First-principles data

Task: estimate the LDA result for RuPd7 (space group Fm-3m).
Answer: electronic density of states near the Fermi level (within about 0.4 eV) 1.597 states/eV per atom

Task: estimate the r²SCAN result for monoclinic Sr$_3$Zn$_6$Al$_3$SiGe$_2$ (space group C2).
Answer: electronic density of states near the Fermi level (within about 0.4 eV) 0.210 states/eV per atom and energy relative to the composition-weighted average of SrZn$_2$AlSi and SrZn$_2$AlGe in their Imm2 forms 0.414 meV/atom